DFT results

InMoO3 (space group R3c), temperature: 300 by HSE06 → share of the heat-carrying phonons' scattering that is by four-phonon collisions at 300 K by the Boltzmann equation in HSE06 3.6 %, free path beyond which half of the heat is carried at 300 K by the Boltzmann equation in HSE06 117.1 nm
Cs3SrSiS4I (space group P21/c) by DD-RSH-CAM with spin-orbit coupling → theoretical excess of the least direct gap over the band gap by DD-RSH-CAM 0.00 eV